First-principles data

Compound; System; Method; Remark; Result
interstitial O in a stack of orthorhombic Hf0.5Zr0.5O2 between TiN(111) electrodes with 5.6 more O per nm²; 1.5 Å from the outermost atomic plane of the electrode at interface 2, 6.3×10¹³ cm⁻²; r²SCAN; "one site in one model; the defect moves or rebonds away from this site"; "number of Bader electrons that the electrode gains from the defect -0.61; length of the O atom's shortest bond, to Ti 2.01 Å; Bader charge of the O atom -1.35 e"
oxygen vacancy in TiN(001)/a-HfO2/TiN(001) stack with 5.2 extra O atoms per nm²; within the amorphous HfO2 layer, d = 4.2 Å from the electrode's outermost plane, interface 1, 4 Hf neighbours, 8.6×10¹³ cm^-2; LAK; one site in one model; number of Bader electrons that the electrode gains from the defect 0.74
interstitial N in a stack of amorphous Al2O3 between Mo(110) electrodes with 6.2 more O per nm²; 1.3 Å from the electrode's outer plane at interface 1, 8.9×10¹³ per cm²; LAK; "one site in one model; the defect moves or rebonds away from this site"; "number of Bader electrons that the electrode gains from the defect -1.23; Bader charge of the N atom -1.61 e"